DFT results

Calculations on the (100) surface of monoclinic wolframite-type CuWO4 [P2/c] (ending in half a plane of Cu over O, from the bulk band edges) with DFT (r2SCAN) yield a CBM depth below vacuum of 5.55 eV.

Calculations on a (102)-oriented tetragonal Bi₂Cu₂O₂STe surface [P4mm] (Cu termination above O and S, from the bulk band edges) with hybrid DFT (HSE06) yield a CBM depth below vacuum of 4.01 eV.

With r²SCAN+rVV10, we obtain for the (110) surface of In3GaSb4 [I-42m] (ending in Sb over 2 In, from the bulk band edges) a CBM depth below vacuum of 4.50 eV.

With r²SCAN+rVV10, we obtain for a (110)-oriented monoclinic CdCu₂GeSe₃Te surface [Cm] (a half layer of Te termination above Cu, from the bulk band edges) a CBM depth below vacuum of 5.21 eV.